First-principles data

GaIn2P3 (Imm2)
functional: DFT (LDA)
volume: 23 Å³ per atom

trigonal MoW₂AlN₄ (#156)
functional: DFT (PBEsol)
bulk modulus: 272 GPa

monoclinic SnGeTi₂O₆ (#6)
functional: HLE17
hole mass (harmonic mean over directions): 2.333 m_e

cubic RuZnGaAl (#216)
functional: r2SCAN+D3(BJ)-ATM
energy of formation: -0.1 eV per atom

rutile-type ZrO2 (P42/mnm), +3% biaxial strain in the (001) plane, other dimensions held
functional: DFT (r2SCAN)
calculated band gap: 3.9 eV
measured: ZrO2 (phase not stated): band gap 5.8 eV (gate oxide)

tetragonal YScS₂ (#123)
functional: DFT (r2SCAN)
density: 4.194 g/cm³
mean distance to the nearest neighbour: 2.695 Å
mean distance from Sc to its 6 nearest neighbours: 2.696 Å
mean distance from Y to its 6 nearest neighbours: 2.696 Å

2H-BaNiO3 (P63/mmc), -3% uniaxial strain along [0001]
functional: PBEsol+DMFT
largest lasting moment of a d shell in the paramagnet: 0.040 μB
largest instantaneous moment of a d shell: 1.173 μB

monoclinic RbNaCdO₂ (#12)
functional: DFT (r2SCAN)
remark: without LO-TO splitting
top optical phonon: 477 cm⁻¹